{"compound": "indium fluoride (InF3)", "space_group": "R-3c, No. 167", "method": "PBEsol+D3(BJ)", "computed VBM–CBM gap [eV]": 4.13, "experiment": "band gap = 8.2 eV"}
{"compound": "zinc-blende GaP", "space_group": "F-43m", "method": "LDA", "computed VBM–CBM gap [eV]": 1.43, "experiment": "band gap = 2.24 eV (p-type)"}
{"compound": "tin dioxide (SnO2)", "space_group": "P6222, No. 180", "method": "HSE06", "computed VBM–CBM gap [eV]": 3.71, "experiment": "SnO2 (P42/mnm): band gap = 3.5 eV (n-type electrode)"}
{"compound": "Li5BiO", "space_group": "F-43m, No. 216", "method": "HSE06@PBE", "computed VBM–CBM gap [eV]": 0.72}